First-principles data

CuRh2 (I4/mmm, No. 139) | PBEsol | volume 12.9 Å³ per atom
CsKTe (R-3m) | MACE-MPA-0 (machine-learned potential) | energy of formation -1.04 eV per atom
AgCs2F6Rh (Fm-3m, No. 225) | DD-r2SCANH | calculated band gap 5.79 eV
ordered In0.25Ga0.75P0.75Sb0.25 (P3m1, No. 156) | PBEsol+D3(BJ) (remark: without LO-TO splitting) | top optical phonon 379 cm⁻¹
wurtzite magnesium selenide, (0001) biaxial strain, ε = +2% | PBEsol+D3(BJ) | static permittivity 7.3
ordered Mg0.5Zn0.5Se0.5S0.5 (P1, No. 1), (001) biaxial strain, ε = -2.4% | B3LYP | calculated smallest direct gap 3.233 eV
Cu2S2SiTe (Cc, No. 9) | r2SCAN | density 4.803 g/cm³ | mean distance to the nearest neighbour 2.257 Å | lattice constant a 6.645 Å | lattice constant b 11.53 Å | lattice constant c 6.639 Å | β of the conventional cell 109.5 °
SbSc2Se (P4/mmm, No. 123) | LDA | elastic Debye temperature 351.7 K
Hf2TaAl (P4/mmm) | MACE-MPA-0 (machine-learned potential) | energy of formation -0.19 eV per atom
NaLi3Sr2S4 (Cm) | PBEsol | static permittivity 9.7
ordered Ga0.5Al0.5Te0.125Se0.875 (P3m1, No. 156), uniaxial strain ε = -1% along [11-20] | r2SCAN+D3(BJ) | mean transverse strain 0.215 %
F6KLiZr (P312, No. 149) | r2SCAN+rVV10 | calculated band gap 7.87 eV